{"compound": "Ba2In2O5", "space_group": "Pmm2", "method": "r2SCAN", "remark": "signs depend on the cell's orientation", "piezoelectric strain coefficient (d15) [pC/N]": 6.0, "piezoelectric strain coefficient (d24) [pC/N]": -12.1, "piezoelectric strain coefficient (d31) [pC/N]": 2.5, "piezoelectric strain coefficient (d32) [pC/N]": -7.2, "piezoelectric strain coefficient (d33) [pC/N]": 4.8}
{"compound": "Sr2MnAs2", "space_group": "Cmc2_1", "method": "r2SCAN+rVV10 and HSE06", "remark": "signs depend on the cell's orientation", "piezoelectric strain coefficient (d15) [pC/N]": -1.9, "piezoelectric strain coefficient (d24) [pC/N]": -14.9, "piezoelectric strain coefficient (d31) [pC/N]": 0.1, "piezoelectric strain coefficient (d32) [pC/N]": -12.3, "piezoelectric strain coefficient (d33) [pC/N]": 14.2}
{"compound": "GdY3O6", "space_group": "C2", "method": "r2SCAN and HSE06", "remark": "signs depend on the cell's orientation", "piezoelectric strain coefficient (d34) [pC/N]": 0.2, "piezoelectric strain coefficient (d36) [pC/N]": 0.0}
{"compound": "Mg2FeNbO6", "space_group": "R3", "method": "r2SCAN+U and HSE06", "remark": "signs depend on the cell's orientation", "piezoelectric strain coefficient (d11) [pC/N]": -0.8, "piezoelectric strain coefficient (d14) [pC/N]": 3.1, "piezoelectric strain coefficient (d15) [pC/N]": 22.5, "piezoelectric strain coefficient (d22) [pC/N]": 5.6, "piezoelectric strain coefficient (d31) [pC/N]": -0.3, "piezoelectric strain coefficient (d33) [pC/N]": 5.2}
{"compound": "Ag2CdZn3Ga2S8", "space_group": "P1", "method": "r2SCAN", "remark": "signs depend on the cell's orientation", "piezoelectric strain coefficient (d21) [pC/N]": 0.1, "piezoelectric strain coefficient (d22) [pC/N]": 1.2, "piezoelectric strain coefficient (d23) [pC/N]": -1.5, "piezoelectric strain coefficient (d24) [pC/N]": 0.6, "piezoelectric strain coefficient (d25) [pC/N]": 0.0, "piezoelectric strain coefficient (d26) [pC/N]": -6.9}
{"compound": "C2H14Mn2N2O10P2", "space_group": "P1", "method": "r2SCAN+U+rVV10 and HSE06", "remark": "signs depend on the cell's orientation", "piezoelectric strain coefficient (d31) [pC/N]": -1.6, "piezoelectric strain coefficient (d32) [pC/N]": 0.8, "piezoelectric strain coefficient (d33) [pC/N]": 1.2, "piezoelectric strain coefficient (d34) [pC/N]": -0.1, "piezoelectric strain coefficient (d35) [pC/N]": -5.9, "piezoelectric strain coefficient (d36) [pC/N]": -0.5}
{"compound": "CdGeAsP", "space_group": "Cc", "method": "r2SCAN", "remark": "signs depend on the cell's orientation", "piezoelectric strain coefficient (d11) [pC/N]": -0.7, "piezoelectric strain coefficient (d12) [pC/N]": 0.0, "piezoelectric strain coefficient (d13) [pC/N]": 0.3, "piezoelectric strain coefficient (d15) [pC/N]": -2.0, "piezoelectric strain coefficient (d24) [pC/N]": 2.2, "piezoelectric strain coefficient (d26) [pC/N]": 1.5}
{"compound": "defect chalcopyrite CdGa2Se4", "method": "r2SCAN+rVV10 and r2SCAN", "remark": "signs depend on the cell's orientation", "piezoelectric strain coefficient (d14) [pC/N]": -5.2, "piezoelectric strain coefficient (d15) [pC/N]": -1.1, "piezoelectric strain coefficient (d31) [pC/N]": -0.6, "piezoelectric strain coefficient (d36) [pC/N]": -7.2}
{"compound": "CaAlSiN3", "space_group": "P2_1", "method": "r2SCAN", "remark": "signs depend on the cell's orientation", "piezoelectric strain coefficient (d14) [pC/N]": 1.5, "piezoelectric strain coefficient (d16) [pC/N]": 1.7, "piezoelectric strain coefficient (d21) [pC/N]": 0.9, "piezoelectric strain coefficient (d22) [pC/N]": -1.6, "piezoelectric strain coefficient (d23) [pC/N]": 1.3, "piezoelectric strain coefficient (d25) [pC/N]": 0.0}
{"compound": "MgV4O8", "space_group": "Pm", "method": "r2SCAN+U and HSE06", "remark": "signs depend on the cell's orientation", "piezoelectric strain coefficient (d31) [pC/N]": -3.6, "piezoelectric strain coefficient (d32) [pC/N]": -4.7, "piezoelectric strain coefficient (d33) [pC/N]": 7.0, "piezoelectric strain coefficient (d35) [pC/N]": -0.6}
{"compound": "Sr8V6O19", "space_group": "C2", "method": "r2SCAN+U and HSE06", "remark": "signs depend on the cell's orientation", "piezoelectric strain coefficient (d34) [pC/N]": 1.4, "piezoelectric strain coefficient (d36) [pC/N]": 0.4}
{"compound": "Ga2TeSe2", "space_group": "I4_1md", "method": "r2SCAN+rVV10 and r2SCAN", "remark": "signs depend on the cell's orientation", "piezoelectric strain coefficient (d15) [pC/N]": -2.0, "piezoelectric strain coefficient (d31) [pC/N]": -1.4, "piezoelectric strain coefficient (d33) [pC/N]": 1.5}
{"compound": "Ca3Mo2O7", "space_group": "Cc", "method": "r2SCAN+U and HSE06", "remark": "signs depend on the cell's orientation", "piezoelectric strain coefficient (d31) [pC/N]": 2.3, "piezoelectric strain coefficient (d32) [pC/N]": 2.6, "piezoelectric strain coefficient (d33) [pC/N]": -4.5, "piezoelectric strain coefficient (d35) [pC/N]": -0.5}
{"compound": "Ga3AlP4", "space_group": "I-42m", "method": "r2SCAN", "remark": "signs depend on the cell's orientation", "piezoelectric strain coefficient (d14) [pC/N]": 1.4, "piezoelectric strain coefficient (d36) [pC/N]": 1.4}
{"compound": "Ba2Sc2O5", "space_group": "Ima2", "method": "r2SCAN", "remark": "signs depend on the cell's orientation", "piezoelectric strain coefficient (d15) [pC/N]": -5.9, "piezoelectric strain coefficient (d24) [pC/N]": -1.4, "piezoelectric strain coefficient (d31) [pC/N]": -6.7, "piezoelectric strain coefficient (d32) [pC/N]": 1.9, "piezoelectric strain coefficient (d33) [pC/N]": 2.9}
{"compound": "AgCrP2Se6", "space_group": "C2", "method": "r2SCAN+rVV10 and PBEsol+U", "remark": "signs depend on the cell's orientation", "piezoelectric strain coefficient (d14) [pC/N]": 2.2, "piezoelectric strain coefficient (d16) [pC/N]": 2.0, "piezoelectric strain coefficient (d21) [pC/N]": 1.0, "piezoelectric strain coefficient (d22) [pC/N]": -0.9, "piezoelectric strain coefficient (d23) [pC/N]": -0.6, "piezoelectric strain coefficient (d25) [pC/N]": -1.6}